Computed values

YOBr (space group P4/nmm)
functional: PBE
ΔEf: -2.9 eV per atom

Li2LuYO4 (space group P21)
functional: HSE06
mean atomic volume: 11 Å³/atom